Calculations on gaseous SnEtCl3 (name: trichloro(ethyl)tin) with ωB97X-D3(BJ) yield a Hirshfeld charge on the Sn atom of 0.55 e, a Hirshfeld charge on the ethyl ligand of 0.00 e and a Hirshfeld charge on each Cl atom of -0.18 e. With ωB97X-D3(BJ), we obtain for gaseous SnH(OH)3⁻ (doublet, anion of: hydridotrihydroxotin) a Hirshfeld charge on the Sn atom of 0.24 e, a Hirshfeld charge on the lone H on the central Sn of -0.15 e, a least positive Hirshfeld charge on one hydroxo ligand of -0.39 e, a most positive Hirshfeld charge on one hydroxo ligand of -0.35 e, a Hirshfeld spin population on the Sn atom of 0.57 and a Hirshfeld spin population on the lone H on the central Sn of 0.21. Calculations on gaseous SnH2(CO)⁺ (doublet, cation of: carbonyldihydridotin) with ωB97X-D3(BJ) yield a Hirshfeld charge on the Sn atom of 0.71 e, a Hirshfeld charge on each H atom of 0.00 e, a Hirshfeld charge on the carbonyl ligand of 0.29 e, a Hirshfeld spin population on the Sn atom of 0.75, a Hirshfeld spin population on each H atom of 0.10 and a Hirshfeld spin population on the carbonyl ligand of 0.05. Calculations on gaseous SnCl2(NHMe2)⁻ (doublet, anion of: dichloro(dimethylamine)tin) with ωB97X-D3(BJ) yield a Hirshfeld charge on the Sn atom of -0.01 e, a least positive Hirshfeld charge on one Cl atom of -0.58 e, a most positive Hirshfeld charge on one Cl atom of -0.46 e, a Hirshfeld charge on the dimethylamine ligand of 0.04 e, a Hirshfeld spin population on the Sn atom of 0.85 and a lowest Hirshfeld spin population on one Cl atom of 0.03. Calculations on gaseous SnCl2(NEt2)⁻ (singlet, anion of: dichloro(diethylamido)tin) with ωB97X-D3(BJ) yield a Hirshfeld charge on the Sn atom of 0.20 e, a least positive Hirshfeld charge on one Cl atom of -0.40 e, a most positive Hirshfeld charge on one Cl atom of -0.36 e and a Hirshfeld charge on the diethylamido ligand of -0.43 e. With ωB97X-D3(BJ), we obtain for gaseous SnF2(OH)⁺ (singlet, cation of: difluoro(hydroxo)tin) a Hirshfeld charge on the Sn atom of 1.31 e, a Hirshfeld charge on each F atom of -0.15 e and a Hirshfeld charge on the hydroxo ligand of 0.01 e. Calculations on gaseous SnMe2(OH)2⁻ (doublet, anion of: dihydroxodimethyltin) with ωB97X-D3(BJ) yield a Hirshfeld charge on the Sn atom of 0.28 e, a least positive Hirshfeld charge on one methyl ligand of -0.25 e, a most positive Hirshfeld charge on one methyl ligand of -0.24 e, a Hirshfeld charge on each hydroxo ligand of -0.39 e, a Hirshfeld spin population on the Sn atom of 0.56 and a lowest Hirshfeld spin population on one methyl ligand of 0.03. Calculations on gaseous SnMe3Br (name: bromotrimethyltin) with ωB97X-D3(BJ) yield a Hirshfeld charge on the Sn atom of 0.51 e, a Hirshfeld charge on each methyl ligand of -0.09 e and a Hirshfeld charge on the Br atom of -0.24 e. With ωB97X-D3(BJ), we obtain for gaseous SnF3(NH2)⁺ (doublet, cation of: amidotrifluorotin) a Hirshfeld charge on the Sn atom of 1.09 e, a Hirshfeld charge on each F atom of -0.20 e, a Hirshfeld charge on the amido ligand of 0.49 e, a Hirshfeld spin population on the Sn atom of 0.04, a Hirshfeld spin population on each F atom of 0.00 and a Hirshfeld spin population on the amido ligand of 0.96. With ωB97X-D3(BJ), we obtain for gaseous Sn(CH2SiMe3)Cl3⁺ (doublet, cation of: trichloro(trimethylsilylmethyl)tin) (remark: the ion is at best metastable) a Hirshfeld charge on the Sn atom of 0.59 e, a Hirshfeld charge on the trimethylsilylmethyl ligand of 0.76 e, a least positive Hirshfeld charge on one Cl atom of -0.12 e, a most positive Hirshfeld charge on one Cl atom of -0.10 e, a Hirshfeld spin population on the Sn atom of 0.02 and a Hirshfeld spin population on the trimethylsilylmethyl ligand of 0.96. With ωB97X-D3(BJ), we obtain for gaseous SnMe(OH)⁻ (doublet, anion of: hydroxo(methyl)tin) a Hirshfeld charge on the Sn atom of -0.27 e, a Hirshfeld charge on the methyl ligand of -0.35 e, a Hirshfeld charge on the hydroxo ligand of -0.38 e, a Hirshfeld spin population on the Sn atom of 0.87, a Hirshfeld spin population on the methyl ligand of 0.07 and a Hirshfeld spin population on the hydroxo ligand of 0.06. With ωB97X-D3(BJ), we obtain for gaseous SnCl2I (name: dichloroiodotin) a Hirshfeld charge on the Sn atom of 0.43 e, a Hirshfeld charge on each Cl atom of -0.19 e, a Hirshfeld charge on the I atom of -0.06 e, a Hirshfeld spin population on the Sn atom of 0.53, a Hirshfeld spin population on each Cl atom of 0.12 and a Hirshfeld spin population on the I atom of 0.23.